Calculated properties

r2SCAN molecular dynamics predicts that one impact of a neutral 15 eV Ar atom on fluorinated monoclinic HfO2(-111), with 18.3 F per nm² (incident along the normal, on a line that passes 1.14 Å from F 1.0 Å above the top and 1.30 Å from Hf 0.5 Å below the top, slab at 0 K, at the moment of the greatest force on the projectile) (remark: the total energy wasn't well conserved; one trajectory, not a mean) has a kinetic energy of the projectile of 9.61 eV.
TASK gives O-vacancy defect near the interface of an amorphous Al2O3 film on amorphous In3GaZn2O8 (3.2 Å from interface 1 in a-Al2O3, coordinated by 3 Al) (remark: one site in one model; one charge is only metastable; not converged with the cell's size; a lower structure may be missing; the same calculation in HSE06 missed its lab check) a transition level above valence band of amorphous In3GaZn2O8 (+2/+1) of 3.61 eV and a transition level above valence band of amorphous In3GaZn2O8 (+2/0) of 2.88 eV.
harmonic transition-state theory on RPBE//rev-vdW-DF2 gives the reaction Mo((CH3)3CN)2(N(CH3)2)2(NH3)* → Mo((CH3)3CN)2(HN(CH3)2)(N(CH3)2)(NH2)* on Mo/N-terminated β-Mo2N(001) (remark: the program warned about an electronic state; only an estimate, as no saddle converged; further bonds break past the saddle) a log10 of the forward rate constant in s⁻¹ (200 °C) of 2.7, a log10 of the forward rate constant in s⁻¹ (300 °C) of 4.5, a log10 of the forward rate constant in s⁻¹ (400 °C) of 5.7 and a log10 of the backward rate constant in s⁻¹ (300 °C) of 0.3.
r²SCAN predicts that an O atom (of a hydroxyl; neighbours Ga at 1.95 Å (which has 5 O), Zn at 2.03 Å (5 O), In at 2.26 Å (5 O); H at 1.009 Å; 1.01 Å from the defect) at an O vacancy holding two H (charge +2; as one H on metal and a hydroxyl; the missing O was bonded to 2 In, 1 Ga and 1 Zn; nearest metals Ga at 2.0 Å, In at 2.2 Å, Zn at 2.5 Å, In at 2.5 Å and Zn at 3.2 Å) in amorphous InGaZnO4 (a-InGaZnO4) (remark: not checked against measurements; a learned potential made the glass; without the cell's charged background, about 0.2 eV higher per unit of positive charge; with the core hole its sign may differ) has an initial-state O 1s binding-energy shift (relative to its element's mean in the defect-free film) of 0.67 eV and an initial-state O 1s binding-energy shift (relative to the same atom without the defect) of 1.40 eV.
scalar-relativistic Hartree-Fock predicts that the helium–tungsten neutral-atom pair in isolation (lowest state found, referenced to the free atoms) (remark: not checked against measurements) has an interaction energy (0.35 Å apart) of 673.8 eV, an interaction energy (0.4 Å apart) of 477.6 eV, an interaction energy (0.45 Å apart) of 345.6 eV and an interaction energy (0.5 Å apart) of 254.3 eV.
ωB97M-V/SMD//B3LYP-D4 with 12 explicit outer waters predicts that [MoO2(C4H5O6)(OH)(H2O)] (solvent: water) (octahedral, singlet, ligand bound by 1 alcohol OH and 1 carboxyl O, protonated at alcohol O, carboxyl O and coordinated alcohol O; ligand, in any protonation state: L-tartrate) has a total intrinsic atomic orbital charge on the outer waters of 0.22 e.
LAK ΔSCF on r2SCAN geometries predicts that a-In-Ga-O (cation ratio In:Ga = 2:1) (defect-free quenched configuration #2) (remark: such values missed their lab check; a learned potential made the glass) has a change in the mean binding-energy difference O 1s less In 3d (relative to crystalline In2O3) of -0.01 eV and a change in the mean binding-energy difference O 1s less Ga 2p (relative to crystalline β-Ga2O3) of -0.38 eV.
r²SCAN gives an In atom (bonded to 5 O; 3.58 Å from the defect) at interstitial H (charge -1; as H on metal; nearest metals In at 1.9 Å, In at 1.9 Å, Zn at 3.5 Å, Zn at 3.5 Å and In at 3.6 Å) in amorphous In-Ga-Zn oxide (In:Ga:Zn = 4:2:3) (remark: such values missed their lab check, which had only other elements; a learned potential made the glass; usually not the lowest form at this charge; includes a lasting rearrangement of the glass) a quadrupole coupling C_Q of ¹¹⁵In of 329 MHz and a field-gradient asymmetry η of 0.79.
harmonic transition-state theory on r2SCAN+rVV10//rev-vdW-DF2 gives the dissociation of adsorbed IrF into Ir and F adatoms on Si-terminated IrSi(011) (lattice constants b < a < c) (remark: the same calculation in rev-vdW-DF2 missed its lab check on barriers; the saddle has no imaginary mode on a rigid slab; an earlier saddle may be higher) a log10 of the forward rate constant in s⁻¹ (200 °C) of 7.6, a log10 of the forward rate constant in s⁻¹ (300 °C) of 8.4, a log10 of the forward rate constant in s⁻¹ (400 °C) of 8.9 and a log10 of the backward rate constant in s⁻¹ (300 °C, per site at unit coverages) of -1.2.
r2SCAN-D4//rev-vdW-DF2 gives solid-phase Al2Br6 (P21/c phase, molecular solid, 2 formula units in each primitive cell) (remark: the same calculation in rev-vdW-DF2 missed its lab check on differences between like compounds; melting and decomposition are ignored; a very soft mode may overstate the entropy and pressure) a log10 of the vapor pressure in Pa (25 °C) of 2.3, a log10 of the vapor pressure in Pa (50 °C) of 3.3, a log10 of the vapor pressure in Pa (100 °C) of 4.9, a log10 of the vapor pressure in Pa (150 °C) of 6.1 and a sublimation temperature at a vapor pressure of 1 Torr of 295 K.
r²SCAN gives the γ-line for a rigid shift of 1/6[11-2] on the (111) plane of BN [F-43m] (slip between the narrowly spaced planes (glide set), 2×10²⁰ valence-band holes per cubic centimetre) (remark: not checked against measurements) a unstable stacking fault energy (relaxed only along the normal) of 3435 mJ/m², a fraction of the slip at the energy's maximum (relaxed only along the normal) of 0.5, a greatest restoring stress (relaxed only along the normal) of 74.83 GPa and a fault energy after the whole slip (relaxed only along the normal) of 206 mJ/m².
r2SCAN+rVV10 gives the reaction Hf(NEtMe)4 → C12H31HfN4* + H* (by C-H scission; Hf(NEtMe)4 = tetrakis(ethylmethylamido)hafnium) at a full inhibitor layer of butanal (bound by butanal → C4H7O* + ½ H2; 4.0 per nm²) on bare W(110) surface (1.48 nm² of surface per supercell) (remark: an unconfirmed saddle) a Bader charge of the reacting W atom at the transition state of 0.32 e, a Bader charge of the reacting C atom at the transition state of -0.24 e and a Bader charge of the reacting H atom at the transition state of -0.22 e.